DFT results

Mg₃CdZnSeTe₄ (space group Cm, no. 8); GGA-PBEsol; heat of formation -0.69 eV atom⁻¹
SrNiPdSi (space group P6₃mc, no. 186); GGA-PBEsol; heat of formation -0.59 eV atom⁻¹
WPt₇ (space group I4/mmm, no. 139); LDA (remark: doubtful: it includes the strain energy of another functional's geometry); heat of formation -0.15 eV atom⁻¹
SrNiRuSn₂ (space group P4/nmm, no. 129); GGA-PBEsol; heat of formation -0.29 eV atom⁻¹
Al₃HfRh₈ (space group P3m1, no. 156); MACE-MPA-0 (machine-learned potential); heat of formation -0.33 eV atom⁻¹
BaSn₅ (space group P6/mmm, no. 191); mBEEF (remark: doubtful: it includes the strain energy of another functional's geometry); heat of formation -0.31 eV atom⁻¹
In₅Al₃P₄Sb₄ (space group R3m, no. 160); r2SCAN+D3(BJ)-ATM+SOC; heat of formation -0.28 eV atom⁻¹
AlAsSe (space group P2₁/m, no. 11); LDA; heat of formation -0.48 eV atom⁻¹
ZrTaSn₂Se₈ (space group P2/m, no. 10); rev-vdW-DF2; heat of formation -0.67 eV atom⁻¹
KIrTe₂ (space group R3̄m, no. 166); RPA@r2SCAN; heat of formation -0.61 eV atom⁻¹
Sc4P2Se3 (space group C2/m); BEEF-vdW; heat of formation -1.45 eV atom⁻¹
InGaAlN₃ (space group I2₁2₁2₁, no. 24); mBEEF (remark: doubtful: it includes the strain energy of another functional's geometry); heat of formation -0.69 eV atom⁻¹